| Crystal | Symmetry | Functional | Formation energy [eV/atom] |
|---|---|---|---|
| CuCdScO₃ | R3m, no. 160 | r2SCAN+rVV10 | -2.1 |
| MgAlB4 | Immm | DFT-r2SCAN | -0.2 |
| CdZn3BiSb7 | P21 | r2SCAN+rVV10 | 0.0 |
| NaSrHgBi | Amm2, no. 38 | r2SCAN+rVV10 | -0.6 |
| Ge₃Sb₄Se₉S₃ | R3c, no. 161 | DFT-r2SCAN | -0.3 |
| K₂P₂TeO₈ | P4bm, no. 100 | DFT-r2SCAN | -2.1 |
| BaSnS | P4/nmm, no. 129 | r2SCAN+rVV10 | -1.3 |
| Sc3GaZr3O12 | R3 | DFT-r2SCAN | -3.6 |
| CuPd₃O₆ | Cmmm, no. 65 | r2SCAN+U | -0.7 |
| Zr₃Nb₃O₃N₇ | Cm, no. 8 | SCAN | -2.0 |
| SrAg4Au | P-6m2 | DFT-r2SCAN | -0.3 |
| L12-ordered Fe₃Pt | - | DFT-r2SCAN | -0.2 |
| Zn(NH₂)Cl | I4mm, no. 107 | DFT-r2SCAN | -0.7 |
| Cr₄AlB₄ | Immm, no. 71 | DFT-PBEsol | -0.6 |
| Cs₂Ni₂O₃ | C2/m, no. 12 | DFT-r2SCAN | -1.1 |
| Ba₂Ir₂Ge | Immm, no. 71 | DFT-r2SCAN | -0.4 |
| Cu₆MnTaS₈ | P4̄m2, no. 115 | DFT-r2SCAN | -0.6 |
| Hf₂Co₇ | Fmmm, no. 69 | DFT-r2SCAN | -0.2 |
| Sn(PF₆)₂ | Fd3̄m, no. 227 | HSE06+D3 | -2.6 |
| LiMg₂AlO₄ | Cmmm, no. 65 | r2SCAN+rVV10 | -3.0 |
| MoNS | P63/mmc | r2SCAN+rVV10 | -0.7 |
| Cu₃SeS₂ | R3̄m, no. 166 | DFT-r2SCAN | -0.3 |
| CaGdTiNbO7 | Imma | DFT-r2SCAN | -3.4 |
| CdBe₃Se₄ | I4̄2m, no. 121 | DFT-HSE06 | -0.8 |